SevenNet-0 (machine-learned potential) gives Al8P4As3Sb (P3m1) (-2.25% uniaxial deformation along [11-20]) a lowest zone-centre optic mode frequency (negative when imaginary) of 31.66 cm^-1.